Computed values

clean Mo(110), reaction [O]* + MoCl5 → Cl* + [O]MoCl4* at a full inhibitor layer of pivalic acid (bound by tBuCOOH → C5H9O* + O* + ½ H2; 2.6 per nm²), 1.54 nm² cell, gas at 10 Pa by transition-state theory on optB88-vdW//r²SCAN+rVV10 (remark: not checked against measurements; from a constrained structure, not a true saddle; other bonds change too; the adsorbed precursor is ionized, so this holds only at about one per cell; the product can fall back, so it assumes a further step that takes 1 s; the rate leaves out the wait in a deeper state, so may be far too fast; the top may be a constrained point on the way into the layer; with estimated vibrations) → log10 of the site-normalized net reaction rate in s⁻¹ at 250 °C, with competing channels neglected -2.0, log10 of the site-normalized net reaction rate in s⁻¹ at 400 °C, with competing channels neglected -4.8, log10 of the site-normalized net reaction rate in s⁻¹ at 550 °C, with competing channels neglected -6.5
a-InGaZnO (In:Ga:Zn = 1:3:6), In atom (neighbours O at 2.09, 2.10, 2.11, 2.24, 2.30 and 2.31 Å; nearest metal Zn at 2.98 Å; 4.73 Å from the defect) at an O vacancy (charge +1; the missing O was bonded to 4 Zn; nearest metals Zn at 1.8 Å, Zn at 2.1 Å, Zn at 2.7 Å, Zn at 2.8 Å and Ga at 3.5 Å) by HSE06 on r²SCAN geometries (remark: a learned potential made the glass; this form is never the stable one in HSE06) → atomic s spin population ρ_s in the PAW sphere 0.002 electrons, spin-up minus spin-down p occupancy of the atom's PAW sphere 0.000 electrons, atomic d spin population ρ_d within the PAW radius 0.000 electrons
gaseous HfMeCl2, name: dichloro(methyl)hafnium by ωB97M-V without VV10//ωB97X-D3(BJ) (remark: not checked against measurements) → mean static electronic polarisability 13.0 Å³
SiCl4 on a GaN(0001) slab with NH2 on three out of four top Ga atoms and NH3 on the others, coverage 0.95 per nm², intact by r²SCAN+rVV10 (remark: the slab has an unscreened polarization field; at best metastable, as a reacted form is lower in r2SCAN+rVV10) → min. nonbonded d(Cl···H), Cl in adsorbate, H in surface 2.94 angstrom, largest change in Si-Cl bond length on adsorption 0.006 angstrom
SiO2 on (110)-oriented Si, O atom (bonded to 2 Si at 1.61 to 1.64 Å with an angle of 137°; 2.6 Å from the defect's centre; 5.4 Å into the amorphous SiO2 from the interface) at an O vacancy (charge 0; 4.7 Å into the amorphous SiO2 from the interface) in a stack by PBEsol ΔSCF on HSE06 geometries (remark: atoms' shifts narrowly missed their lab check; one small model of the interface) → defect-induced shift in the O 1s binding energy of the same atom -0.29 eV, initial-state O 1s binding energy shift relative to the same atom in the defect-free structure -0.05 eV, final-state term of ΔE_B(O 1s) relative to the same atom in the defect-free model -0.24 eV
the gas-phase dissociative ionization e⁻ + SiHF2Cl → SiHF2 + Cl⁺ + 2 e⁻ by PBE0-D3(BJ)//ωB97X-D3(BJ) (remark: not checked against measurements) → thermodynamic threshold energy at 0 K 17.86 eV
TaI5/Cu(111), clean surface, coverage 1.14 per nm², intact by r²SCAN+rVV10 (remark: this method missed its lab check) → adsorption energy, negative when adsorption is favourable -4.00 eV
gas-phase dissociative ionization e⁻ + TiCpMe → TiMe + Cp⁺ + 2 e⁻ by ωB97M-V//ωB97X-D3(BJ) (remark: not checked against measurements; unsure, as CCSD(T) disagrees) → thermodynamic threshold energy at 0 K 12.64 eV
bare α-Al2O3(0001), Si atom (bonded to O and 3 C) of intact adsorbed SiMe3(OMe), coverage 0.73 per nm² by HSE06 ΔSCF on r²SCAN+rVV10 geometries (remark: its lab check passed, but had no case like this; at best metastable, as a reacted form is lower) → Si 2p3/2 XPS binding energy referred to the vacuum level of the surface before adsorption and calibrated to a single measured peak 106.82 eV
vitreous Si4O5N2, reaction Si-O + NH3 → Si-NH2 + H-O of one molecule with one Si-O bond, at one 1.65 Å bond picked for a low transition state, with the attacked Si bonded to 2 O and 2 N, and the leaving O to 2 Si at an angle of 91° to the bond, in the product by r²SCAN+rVV10 (remark: a learned potential made the glass) → internuclear distance r between the attacked silicon and the leaving oxygen 2.60 angstrom, d(Si–N) between the attacked atom and the N from the molecule 1.71 angstrom, N(molecule)–H(transferred) distance 3.30 angstrom, d(O_leaving–H_transferred) 0.97 angstrom
isolated neutral Sn–Ba atom pair, lowest electronic state found, head-on collision, by centre-of-mass energy by scalar-relativistic PBE0 (remark: not checked against measurements) → minimum approach distance at an energy of 1000 eV 0.742 angstrom, minimum approach distance at an energy of 3000 eV 0.534 angstrom
bare TiN(100), tricarbonyl(cycloheptatriene)molybdenum adsorbed on a full inhibitor layer of butanethiol (bound by BuSH → C4H9S* + ½ H2; 5.6 per nm²), 1.78 nm² cell, gas at 10 Pa by transition-state theory on rev-vdW-DF2//r²SCAN+rVV10 (remark: not checked against measurements; its electronic state is in doubt; the reference layer relaxed to a lower form; with estimated vibrations) → log10 of the equilibrium fractional coverage by the intact molecule at 250 °C, ignoring reactions -11.2
wet-etch reaction in which aqueous OH⁻ breaks the Ge-Ge bond of germanium modeled as a Ge(GeH3)3-GeH3 cluster, 3 further explicit waters, etchant at 1 mol/L, direct path with no adduct by ωB97M-V/SMD//B3LYP-D4 (remark: this method missed its lab check) → ΔG_RC relative to isolated reactants (T = 25 °C) 28.0 kJ mol⁻¹, first-step activation free energy measured from the separated reactants (Ge–O formation with Ge–Ge scission and H transfer, 25 °C) 95.4 kJ mol⁻¹, Gibbs energy with respect to the infinitely separated reactants of the intermediate with the bond cleaved and a new group attached to the centre at 25 °C 92.8 kJ mol⁻¹, relative Gibbs energy of TS2 (hydrogen transfer, 25 °C, separated reactants as zero) 121.6 kJ mol⁻¹, Gibbs free energy of the product complex relative to the separated reactants at 25 °C 45.6 kJ mol⁻¹
adsorbed CH3 on Ru(0001) by optB88-vdW//rev-vdW-DF2 (remark: the same calculation in rev-vdW-DF2 missed its lab check) → surface binding energy of the adsorbate, E_b (negative if bound) -2.33 eV, E_f (vs. CH4(g), H2(g)) 0.08 eV
NiCp2 adsorbed on Ni/Si-terminated NiSi(010) (axes b < a < c) by rev-vdW-DF2 (remark: this method missed its lab check) → surface binding energy of the adsorbate, E_b (negative if bound) -2.11 eV, reaction energy of formation from solid nickel, gaseous CH4 and gaseous H2 10.80 eV
amorphous-phase Ga2O3, O atom (neighbours Ga at 1.87 Å (which has 5 O), Ga at 1.88 Å (4 O), Ga at 1.94 Å (5 O); 2.79 Å from the defect) at an O vacancy holding one H (charge +1; as H on metal; the missing O was bonded to 3 Ga; nearest metals Ga at 1.8 Å, Ga at 2.0 Å, Ga at 2.3 Å, Ga at 3.1 Å and Ga at 3.2 Å) by LAK on r²SCAN geometries (remark: such values missed their lab check; a learned potential made the glass) → ¹⁷O NMR quadrupolar coupling parameter C_Q 5.50 MHz, η_Q 0.46